Calculated properties

WOI* → WI* + O* on W(110) | harmonic transition-state theory on r2SCAN+rVV10//rev-vdW-DF2 (remark: the same calculation in rev-vdW-DF2 missed its lab check on barriers; a pose with a barely broken bond is lower; a lower minimum than the products' lies just after the saddle) | lg(k_rev/s⁻¹) at 300 °C, site-normalised, unit coverages: 7.1
dissociation of C2H5* into C2H4* and H* on the Al-terminated θ-CuAl2(001) surface precovered with 10.9 O atoms/nm², surface cell area 1.46 nm² | harmonic transition-state theory on optB88-vdW//rev-vdW-DF2 (remark: the same calculation in rev-vdW-DF2 missed its lab check on clean surfaces' barriers; the surface itself rearranges; the layer rearranges into a higher form than its reference, and a lower one may exist; the layer has a lower arrangement that the search missed; may include a further rebuilding of the surface) | lg(k_rev/s⁻¹) at 300 °C, site-normalised, unit coverages: 9.0